Formula	Space group	Case	Method	Remark	Result	measured
Si5GeN8	R-3m	-	DFT-PBE	-	volumetric mass density 4.414 g/cm^3; average nearest-neighbor distance 1.828 angstrom; length of lattice vector a 5.563 angstrom; c-axis length 13.69 angstrom; average distance from Si to its 4 nearest neighbors 1.856 angstrom; average distance from Ge to its 4 nearest neighbors 1.966 angstrom	-
zinc-blende InSb	F-43m	(110) surface, 4.7 Å film	SevenNet-0 (machine-learned potential)	-	surface energy γ 0.28 J m-2	-
CdZn5Se5Te	Cm	-	DFT (LDA)	-	formation energy -0.60 eV per atom	-
2H-tin disulfide	-	-	DFT (LDA)	-	formation energy -0.53 eV per atom	formation enthalpy = -153.6 kJ/mol (hexagonal, 298.15 K)
YRu2Si2 (yttrium ruthenium silicide)	I4/mmm	Ca atom occupying an Y lattice site (Ca_{Y}), 1 in 5	SevenNet-0 (machine-learned potential)	-	substitution energy 0.80 eV	-
CdZn4S4Se	R3m	-	Stillinger-Weber (force field)	-	lowest zone-centre optic mode frequency (negative when imaginary) 49.28 cm⁻¹	-
WSSe	-	neutral S vacancy (V_{S}) in a sheet, 36-atom cell	DFT-PBE	doubtful	E_vac − E_VBM 5.71 eV	-
CaFCl	P3m1	freestanding sheet, 1 layer	PBE+D3(BJ)	doubtful	E_vac − E_CBM 2.68 eV	-
Ga4Te2SeS	P3m1	-	PBE+D3(BJ)	-	calculated E_gap (HOMO-LUMO) 0.029 eV	-
Pb4Sn2S4TeSe	Amm2	-	DFT-PBE	-	conduction-band effective mass 0.56 m_0	-
CaBe2CS	P3m1	-	WC	doubtful	conduction-band effective mass 0.61 m_0	-
FePtNi2 intermetallic	Pmmm	-	EAM (force field)	-	Hill-averaged shear modulus G_H 56.71 GPa; isotropic Young's modulus in the Voigt–Reuss–Hill (VRH) scheme 154.6 GPa; Voigt-Reuss-Hill Poisson ratio ν_VRH 0.363; polycrystalline longitudinal sound velocity 4.458 km/s; transverse sound velocity v_t of the polycrystalline aggregate 2.068 km/s; Debye characteristic temperature from elastic data 307.0 K	-
TaSnS4 (tantalum tin sulfide)	P2/m	-	DFT (LDA)	-	DOS near E_F (about ±0.2 eV) 0.408 states/eV per atom	-
A7 antimony	-	neutral O interstitial (O_{i}), 32-atom cell	DFT-PBEsol	-	largest displacement magnitude among host-lattice atoms 0.489 angstrom	-
Sr3CaSi8	C222	-	PET-OMAD-S (machine-learned potential)	-	V/N 21.5 Å^3/atom	-
Zn2Cd3S3Se2	Cm	-	DFT-PBE	-	harmonic mean of the directional hole effective masses 0.267 m_0; energy of mixing ΔE_mix (reference states: Cd5S3Se2 and Zn5S3Se2, both in space group Cm) 9.762 meV/atom	-
Zn2CdHgSe4 (zinc cadmium mercury selenide)	P-42m	-	Stillinger-Weber (force field)	-	transverse sound velocity v_t of the polycrystalline aggregate 2.026 km/s; Debye characteristic temperature from elastic data 230.1 K	-
HfZrO4	P21	(100) surface, 10.1 Å film	DFT-PBEsol	-	surface energy γ 1.70 J m-2	-
ZrNi4Zn intermetallic	F-43m	neutral Ni antisite on the Zr site (Ni_{Zr}), 24-atom cell, from the pure elements	DFT-PBEsol	-	defect formation energy 3.31 eV	-
In3Ga3As2P3Sb	Pm	-	DFT-PBE	-	energy of mixing ΔE_mix (reference states: In3Ga3As5Sb and In3Ga3P5Sb, both in space group Pm) 4.398 meV/atom	-
ZnSnO3	C2/m	N substituting for O (next to 2 Sn and 1 Zn), 16.7% N	DFT-PBEsol	-	cell spin magnetic moment 1 Bohr magnetons; largest single-site spin moment (m_max) 0.522 Bohr magnetons	-
NiAg intermetallic	P-6m2	(11-20) facet, 8.2 Å film	DFT-PBE	doubtful	net spin moment 0.20 μ_B/atom	-
PbSnSeTe	R3m	(11-20) surface, 4.4 Å film	DFT-PBEsol	-	E_vac − E_VBM 4.67 eV	-
Hf3ZrS5Se3	Pm	freestanding sheet, 1 layer	DFT (LDA)	-	E_vac − E_VBM 6.09 eV	-
Sn2S3Se	Cm	freestanding sheet, 3 layers	HSE06@PBE	doubtful	E_vac − E_VBM 6.50 eV	-
rock-salt scandium monocarbide	Fm-3m	-	r²SCAN+D3(BJ)	-	V/N 12.6 Å^3/atom	-
(0 1 0)-oriented CSi7 surface	Cm	5.4 Å film	DFT (r2SCAN)	-	WF 5.07 eV	-
NaYAsBr	P4/mmm	neutral Y self-interstitial (Y_{i}), 32-atom cell	DFT-PBEsol	-	DOS near E_F (about ±0.4 eV) 0.201 states/eV per atom	-
(11-20)-oriented CuPt-ordered AlGaAs2 surface	-	6.0 Å film	HSE06@PBE	-	calculated VBM–CBM gap 0.82 eV	-
(0 1 0)-oriented TiGeSi surface	P21/c	7.3 Å film	DFT-PBEsol	-	surface energy γ 2.08 J m-2	-
Cs2MnH5F	I4mm	-	DFT (r2SCAN)	-	net spin moment 0.33 μ_B/atom	-
SnO2 (tin dioxide)	P3221	(0001) facet, 6.4 Å film	DFT-PBEsol	-	E_vac − E_CBM 6.65 eV	SnO2 (rutile, P42/mnm): electron affinity = 4.5 eV (approximate, from conduction band minimum versus vacuum)